Simulation summary

F₆HfV (space group R-3)
functional: r2SCAN+U
ΔEf: -3.68 eV atom⁻¹